Simulation summary

HSE run on AlPSiS, neutral silicon on the aluminum site (SiAl) in a sheet, 48-atom cell, from the pure elements (remark: doubtful: it includes the strain energy of another functional's geometry) finished: energy of formation = 2.9 eV
GGA-PBEsol run on RhZnF6(10-10) (R-3), 4.3 Å film finished: E_surf = 0.5 J/m2
SevenNet-l3i5 (machine-learned potential) run on PtBa2 (R-3m) finished: enthalpy of formation = -0.7 eV/atom
r²SCAN+SOC run on Co4Zn (I4/m) finished: total magnetic moment per atom = 1.4 μ_B/atom